formula; symmetry; case; theory; remark; result
FeNaO3; R-3c; -; r2SCAN; -; net spin moment 0.81 μB/atom
TaSbAs; C2/m; -; r2SCAN; -; "mass density 10.31 g/cm3; cohesive energy 4.78 eV per atom; electronic density of states at the Fermi level N(EF) 0.151 per eV per atom"
Ba4TiIr2O12; R-3m; -; LDA+U; -; spin-spiral rotation angle per unit length (generalized Bloch theorem) 187 ° per nm
CoZnZr3; I4mm; -; r2SCAN; -; formation enthalpy -0.23 eV per atom
CaNiAu5As3; Pm; -; r2SCAN; -; atomic volume 18.9 A^3/atom
CaFe2Si2; I4/mmm; double counting: fixed, bands: r2scan, kelvin: 600; r2SCAN+DMFT at 600 K with a fixed double counting, paramagnetic; -; "paramagnetic DMFT band gap 0.0 eV; largest PM-state long-lived site magnetic moment along one axis calculated with DMFT 0.91 μ_B; max. local √⟨m_z²⟩ (DMFT) 1.91 μ_B"
(321) arsenic pentafluoride surface; I4/m; -; r2SCAN+rVV10; perhaps lowered by a distortion; surface energy γ 0.28 J/m2
CsCl-type FeV; -; -; r2SCAN; -; "mass density 7.01 g/cm3; cohesive energy 4.72 eV per atom; electronic density of states at the Fermi level N(EF) 0.814 per eV per atom"